Computed values

- Ba2Zn2AsSbF2 (No. 99), ε_[100] = -0.5%, uniaxial: PET-MAD-S 1.6 (machine-learned potential) (remark: without LO-TO splitting) highest zone-center phonon frequency 257 cm⁻¹
- NaSrAlH6 (No. 216), shear strain of +1.5% between the [001] and [110] directions: HSE06 theoretical smallest direct gap 3.620 eV, energy relative to the unstrained cell 0.216 meV/atom, shear stress 0.381 GPa
- Na2HgBr2I2 (No. 1), keeping the Ag2HgBr2I2 lattice: r2SCAN lowest optical phonon at the zone centre (negative if imaginary) 29.81 cm⁻¹
- Zr2Ta2SiGe (No. 74), ε_biax = +1% in the (001) plane: r2SCAN+SOC density of states within about 0.4 eV of the Fermi level 0.419 states/eV per atom, energy relative to the unstrained cell 4.137 meV/atom, mean in-plane stress, positive in tension 3.483 GPa
- Cd5Ag (No. 187): HISS theoretical band gap 0.00 eV
- Cu2HgGeSe2Te2 (No. 42), ε_biax = +1.6% in the (010) plane: r2SCAN+SOC theoretical band gap 0.00 eV
- VWTaO6 (P42nm): PET-OMat-S (machine-learned potential) (remark: not the ground state) elastic constant C44 81.05 GPa, Poisson's ratio (Hill average) 0.291, longitudinal speed of sound in a polycrystal 6.008 km/s, transverse speed of sound in a polycrystal 3.259 km/s, elastic Debye temperature 473.8 K
- Cs3KAu2As2 (No. 6): HSE06 mean electron effective mass 0.36 electron masses